When InSrClBr2 in P2_1/m is calculated with PBEsol, the E_form is -1.72 eV atom⁻¹.
We ran optB88-vdW on NbAg2Au2 in Cm (remark: doubtful: it includes the strain energy of another functional's geometry) and found that its mixing energy relative to NbAu4 and NbAg4 in the I4/m structure is -55.69 meV/atom.
When AlGa2InSb4 in P-42m is calculated with MACE-MPA-0 (machine-learned potential) (remark: without LO-TO splitting), the ω_max(Γ) is 284 cm^-1.
When AlInZnS4 in I-4 is calculated with PBEsol, the incompressibility is 42 GPa.